At the PBE+U level, Mn2O9Sr4Tl [Fmm2] shows a net magnetic moment of 0.44 μB per atom.

According to PBEsol, filled skutterudite Fe4LaSb12 (+1.5% biaxial strain in the (111) plane) has a net magnetic moment of 0.05 μB per atom.

At the PBEsol level, CrHO2 [Pm] shows a net magnetic moment of 0.00 μB per atom.

At the PBE level, Mn2SeTe [P-4m2] (remark: not the ground state) shows a net magnetic moment of 2.41 μB per atom.

At the SCAN level, BiFe2O6Sb [Cm] shows a net magnetic moment of 1.00 μB per atom.

According to PBE, A15 GeV3 [Pm-3n] (on the lattice of V3Si) has a net magnetic moment of 0.00 μB per atom.

At the PBE level, FeNi6Pt [Fm-3m] (-1% biaxial strain in the (111) plane) shows a net magnetic moment of 0.86 μB per atom.

According to r2SCAN, O8TiV3 [Cm] has a net magnetic moment of 0.25 μB per atom.

At the PBE level, Ni4Zn [R-3m] (-2.4% uniaxial strain along [0001], other dimensions held) (remark: doubtful) shows a net magnetic moment of 0.33 μB per atom.

According to PBE, an isolated sheet of cupric chloride (remark: doubtful) has a net magnetic moment of 0.33 μB per atom.

At the LDA level, CaCoO2 [P4/mmm] shows a net magnetic moment of 0.48 μB per atom.

At the PBE+U level, manganese(II) sulfide [I-4m2] (+2% biaxial strain in the (001) plane) shows a net magnetic moment of 0.00 μB per atom.

According to AM05, TiV2NbO8 [Cmm2] (-3% uniaxial strain along [001]) has a net magnetic moment of 0.25 μB per atom.

At the LDA level, Ta4Co7Ge6 [Im-3m] shows a net magnetic moment of 0.14 μB per atom.

At the PBE level, Co5Ru [P-3m1] (-1.2% biaxial strain in the (0001) plane) shows a net magnetic moment of 1.31 μB per atom.

At the PBEsol level, Fe2NiPdPt2 [Cm] (+3.6% uniaxial strain along [100]) shows a net magnetic moment of 1.24 μB per atom.

At the PBE+U level, AgVF4 [C2/c] shows a net magnetic moment of 0.33 μB per atom.

According to PBE, CdMnSe2 [P3m1] has a net magnetic moment of 1.25 μB per atom.

According to LDA (VWN), CoFe2Mn [C2/m] (-3.6% uniaxial strain along [100]) has a net magnetic moment of 1.94 μB per atom.

At the PBE level, magnesium ferrite [I4_1/amd] shows a net magnetic moment of 0.00 μB per atom. Experiment gives MgFe2O4 (spinel, Fd-3m) a saturation moment per atom of 0.157 μB (0 K).

At the PBE+U level, rutile cobalt fluoride (on the lattice of MnF2) shows a net magnetic moment of 0.00 μB per atom.

According to PBEsol, cesium manganese iodide [P6_3/mmc] (+3% biaxial strain in the (0001) plane, other dimensions held) has a net magnetic moment of 0.00 μB per atom.

According to PBE+U, K2Mn2O7Si2 [P-31m] has a net magnetic moment of 0.00 μB per atom.

According to PBE0, Fe2HfO6Zn [R3] has a net magnetic moment of 0.00 μB per atom.

According to PBE, AuCuO2 [R-3m] (at 6 GPa) has a net magnetic moment of 0.28 μB per atom.

At the PBE level, AlLa2O6Ru [P4/mmm] (at 1.5 GPa) (remark: doubtful) shows a net magnetic moment of 0.06 μB per atom.

At the LDA (VWN) level, τ-AlMn [P4/mmm] shows a net magnetic moment of 1.13 μB per atom.

According to HSE06, NiSbSc [F-43m] (on the lattice of LuNiSb) has a net magnetic moment of 0.00 μB per atom.

According to PBE, CoGaSn2 [Cmce] has a net magnetic moment of 0.00 μB per atom.

At the PBEsol level, Cd2CeIn3Rh [P-4m2] (+3% biaxial strain in the (100) plane) shows a net magnetic moment of 0.09 μB per atom.

At the PBE level, ClNNaTi [R3m] shows a net magnetic moment of 0.25 μB per atom.

According to PBEsol, AlNi [P4/mmm] (on the lattice of AlCu) has a net magnetic moment of 0.00 μB per atom.